Computed values

At the r2SCAN level, diffusion of the pair of substitutional S and a vacancy on Al sites along the Σ5 (310)[001] symmetric tilt grain boundary in CsCl-type RhAl (remark: not checked against measurements) shows an E_segr vs the same defect in bulk RhAl (<0 = bound) of -2.60 eV.